DFT results

Crystal & Space group & Case & Theory & Remark & Result \\
\hline
a shorted capacitor of wurtzite GaN (0001) between B-ended ZrB2(0001) electrodes & - & 8 cation planes thick, AlB2-type ZrB2 strained to fit the film, abrupt single-domain model, planes counted from the interface that the polarization points away from & r2SCAN+rVV10 & not checked against measurements & g(E$_{F}$) for cation layer 7 0.0026 per eV per cation; g(E$_{F}$) for cation layer 8 0.021 per eV per cation \\
polar orthorhombic (Pca21) Hf$_{0.5}$Zr$_{0.5}$O$_{2}$ with Sc on 6.25% of the cation sites and compensating vacancies on 1.56% of the O sites & - & uniform cation-plane-crossing switching path through Pbcm (oxygen crosses), (111) film, ε$_{biax}$ = -2%, one quasirandom Hf$_{15}$Zr$_{15}$Sc$_{2}$O$_{63}$ cell & r2SCAN+rVV10 & - & cell volume per cation at the saddle point 32.23 Å^3; computed E$_{gap}$ (at the transition state) 3.68 eV \\
m-ZrO$_{2}$($\bar{1}$11) hydroxylated with 4.5 bridging OH nm⁻² & - & reaction Mo(NMe2)4 → Mo(NMe2)3* + NMe2* (with further changes of bonds; Mo(NMe2)4 = tetrakis(dimethylamido)molybdenum), surface cell area 1.33 nm² & r2SCAN+rVV10 & not checked against measurements; other bonds change too & reaction energy from the separated reactants to the adsorbed products -3.18 eV \\
glassy Ga$_{2}$O$_{3}$ & - & O atom (bonded to 4 Ga; 3.06 Å from the defect) at interstitial H (charge -1; as H on metal; nearest metals Ga at 1.6 Å, Ga at 2.1 Å, Ga at 2.8 Å, Ga at 2.8 Å and Ga at 3.5 Å) & r²SCAN & such values missed their lab check; a learned potential made the glass; usually not the lowest form at this charge & ¹⁷O quadrupolar coupling constant C_Q 2.24 MHz; EFG asymmetry parameter η 0.55 \\
adsorbed RuO(CH$_{2}$CHCHCH$_{2}$) on Ru(10$\bar{1}$1) & - & - & rev-vdW-DF2 & - & shortest Ru-Ru bond length at the adsorbate/surface interface 2.37 Å; minimum bond length from adsorbed-species carbon to surface ruthenium 2.14 Å; minimum bond length from adsorbed-species oxygen to surface ruthenium 2.04 Å; longest Ru-C bond length in the adsorbate 2.43 Å; longest C–C bond in the adsorbed species 1.45 Å; Ru–O bond distance in the adsorbate 1.99 Å \\
amorphous InGaO_x (In/Ga = 1/1) & - & In atom (bonded to 6 O at 2.10 to 2.32 Å), defect-free quenched configuration #2 & HSE06 on r2SCAN geometries & such values missed their lab check, which had only other elements; a learned potential made the glass & ¹¹⁵In quadrupolar coupling constant C_Q 185 MHz \\
clean Cu(111) surface after uptake of 18.2 H atoms/nm² & - & removal of one surface atom as Cu(g), 0.66 nm² supercell & r2SCAN+rVV10 & not checked against measurements; an upper bound & ΔE$_{removal}$ at the most favorable site found, with any ligands drawn from the surface 5.31 eV \\
Cu native-oxide surrogate, Cu$_{2}$O(100) with 5.6 bridging OH per square nanometer & - & reaction Ru(PhEt)(Et-chd) → Ru(PhEt)* + Et-chd (Ru(PhEt)(Et-chd) = (1-ethyl-1,4-cyclohexadiene)(ethylbenzene)ruthenium), surface cell area 1.43 nm² & HSE06-D3(BJ)//r2SCAN+rVV10 & r2SCAN+rVV10 missed its lab check on barriers; a higher saddle may lie on the way; a lower path may exist & transition-state energy relative to the separated reactants 1.17 eV \\
dissociation of adsorbed AlH$_{2}$Cl into adsorbed AlHCl and H on the Al/Ni-terminated NiAl(110) surface & - & - & rev-vdW-DF2 & this method missed its lab check & activation energy from the adsorbed reactant 0.02 eV; transition-state energy referenced to the vapour-phase reactant -1.95 eV \\
ε-Au$_{3}$In & - & relaxed using the r2SCAN functional, a the shortest axis and b the longest & LAK & - & ⟨v$_{F}$⟩ 13.7 ×10⁵ m/s \\
4H-SiC & P6$_{3}$mc & substitutional cobalt on the silicon site ($\mathrm{Co_{Si}}$), 4H polytype, charge -2, spin 3/2, on the hexagonal site of Si, about C3v symmetry, nucleus: Si with 4 C at 1.82 to 1.91 Å, 3.07 Å from the atom with the most spin, mean of 3 alike & HSE & the isotropic part lacks core polarization & Si-29 contact hyperfine constant -3.73 MHz; silicon-29 dipolar hyperfine coupling constant (A∥ − A$_{iso}$)/2 -0.53 MHz \\
wurtzite GaN with Be on 16.7% of the cation sites and Si on 16.7% of the cation sites & - & stress-free, one quasi-random Ga32Be8Si8N48 cell, single domain & r2SCAN+rVV10 & not checked against measurements & elastic stiffness C$_{11}$ 371 GPa; elastic stiffness C$_{12}$ 124 GPa; elastic stiffness C$_{13}$ 96 GPa; elastic stiffness C$_{33}$ 415 GPa; elastic stiffness C$_{44}$ 108 GPa \\